{"formula": "BiAsTe₂S", "sg": "P2/m", "xc": "r2SCAN+D3(BJ)", "hole conductivity effective mass (directional harmonic mean) [m_0]": 0.293}
{"formula": "Ca2PdCuAl4", "sg": "Amm2", "xc": "PET-MAD-S 1.6 (machine-learned potential)", "K0 [GPa]": 58}
{"formula": "TiCu5", "sg": "Cmmm", "xc": "DFT (PBEsol)", "θD from the mean sound velocity [K]": 365.0}
{"formula": "HfSiGe₂O₈", "sg": "Pmmm", "xc": "DD-RSH-CAM", "calculated energy band gap [eV]": 4.96}
{"formula": "GaAl₂NP₂", "sg": "Imm2", "xc": "DFT (PBEsol)", "volume [Å³ per atom]": 16.7}
{"formula": "In₂GaN₃", "sg": "Pm", "xc": "HISS", "hole conductivity effective mass (directional harmonic mean) [m_0]": 0.372}
{"formula": "Mg₃BN₃", "sg": "P4/mmm", "case": "-1.6% biaxial strain in the (001) plane", "xc": "DFT (r2SCAN)", "εzz (z normal to the (001) plane) [%]": 0.605}
{"formula": "CaPtGeSi₂", "sg": "I4mm", "xc": "PET-OMat-S (machine-learned potential)", "wavenumber of the lowest-lying optical phonon at the Brillouin zone centre (negative if imaginary) [1/cm]": 94.98}
{"formula": "Ga₅PAs₃Sb", "sg": "R3m", "xc": "GFN1-xTB (tight binding)", "remark": "without LO-TO splitting", "top zone-centre optical mode [1/cm]": 313}
{"formula": "SrMg₂In", "sg": "F-43m", "xc": "vdW-DF3-opt2", "remark": "without LO-TO splitting", "top zone-centre optical mode [1/cm]": 187}
{"formula": "Ti2TaAlC2", "sg": "P63mc", "xc": "PET-OMat-S (machine-learned potential)", "elastic stiffness coefficient c44 [GPa]": 129.7, "Poisson's ratio (Voigt–Reuss–Hill average)": 0.205, "longitudinal wave speed cL in a polycrystal [km/s]": 6.971, "polycrystalline transverse sound velocity [km/s]": 4.247, "θD from the mean sound velocity [K]": 594.0}
{"formula": "BeAg2TiS4", "sg": "I-42m", "xc": "DFT (PBEsol)", "volume [Å³ per atom]": 19.5}
{"formula": "Ba₆AlGaO₁₀", "sg": "I-42m", "xc": "SCAN", "remark": "doubtful: it includes the strain energy of another functional's geometry", "ΔHf [eV atom⁻¹]": -2.75}
{"formula": "ScMoSnN", "sg": "P-3m1", "xc": "HSE12+SOC", "density of states within about 0.2 eV of the Fermi energy [states/eV per atom]": 0.338}
{"formula": "PdNiSi₄", "sg": "R-3m", "xc": "PET-OMAD-S (machine-learned potential)", "wavenumber of the lowest-lying optical phonon at the Brillouin zone centre (negative if imaginary) [1/cm]": 62.90}
{"formula": "MgGeZn₃O₅", "sg": "Imm2", "xc": "hybrid DFT (HSE06)", "calculated Eg^dir [eV]": 1.855}
{"formula": "CoGe₂I₆", "sg": "C2/m", "xc": "rVV10", "remark": "without LO-TO splitting", "top zone-centre optical mode [1/cm]": 162}
{"formula": "LiMg₃Ge₈", "sg": "R-3m", "xc": "HISS", "density of states within about 0.4 eV of the Fermi energy [states/eV per atom]": 0.108}
{"formula": "Pb₆CdSTe₆", "sg": "R3m", "case": "-1.5% biaxial strain in the (0001) plane", "xc": "MACE-MPA-0 (machine-learned potential)", "remark": "without LO-TO splitting", "top zone-centre optical mode [1/cm]": 210}
{"formula": "Ba₂Mg₃Ge", "sg": "R-3m", "xc": "SCAN+rVV10", "ΔHf [eV atom⁻¹]": -0.24}
{"formula": "Zr3Se2SH3Cl3", "sg": "Cm", "xc": "rVV10", "ΔHf [eV atom⁻¹]": -1.37}
{"formula": "Al₂GaN₃", "sg": "R3", "xc": "DFT (r2SCAN)", "ΔHf [eV atom⁻¹]": -1.30}
{"formula": "ordered PdGe₀.₄Si₀.₆", "sg": "P4/mmm", "xc": "r2SCAN+rVV10", "calculated energy band gap [eV]": 0.00}
{"formula": "Cu₃Ni", "sg": "I4/mmm", "xc": "PET-OMat-S (machine-learned potential)", "volume [Å³ per atom]": 11.5}
{"formula": "ZrSn₃S₈", "sg": "R-3m", "xc": "DFT (PBEsol)", "remark": "doubtful", "one-third of the trace of the high-frequency dielectric tensor": 8.874, "long-wavelength refractive index n∞ averaged over polarisation directions": 2.979}
{"formula": "MgPt₂Ni", "sg": "Cmmm", "case": "+2.25% shear strain between [010] and [100]", "xc": "PBEsol+DMFT", "maximum PM-phase persistent d-shell moment [μ_B]": 0.326, "instantaneous d-shell moment (maximum over sites) [μ_B]": 1.052, "quasiparticle mass enhancement factor m*/mb": 1.678}
{"formula": "Be₂CdZn₃Te₆", "sg": "P3m1", "case": "+3% shear strain between [1-100] and [11-20]", "xc": "optPBE-vdW", "E_strain [meV per atom]": 1.882, "shear stress τ [GPa]": 0.704}
{"formula": "Ti₂Se", "sg": "P6₃/mmc", "case": "-3.6% biaxial strain in the (0001) plane", "xc": "OFR2", "calculated energy band gap [eV]": 0.00}
{"formula": "Cs₂PdH₄", "sg": "P4₂/mnm", "xc": "optB88-vdW", "volume [Å³ per atom]": 23.5}
{"formula": "AgGaSe₂", "sg": "P-4m2", "case": "+0.8% uniaxial strain along [110]", "xc": "HSE12", "calculated energy band gap [eV]": 1.24, "measured": "unstrained AgGaSe2 (I-42d): band gap = 1.83 eV (direct)"}
{"formula": "Hf₂RhNi", "sg": "P4/mmm", "xc": "hybrid DFT (HSE06)", "density of states within about 0.2 eV of the Fermi energy [states/eV per atom]": 0.754}
{"formula": "K2NaLiZn2Te4", "sg": "C222", "xc": "DFT (r2SCAN)", "mean separation ⟨d⟩ between sodium and its 4 closest neighbors [Å]": 2.861}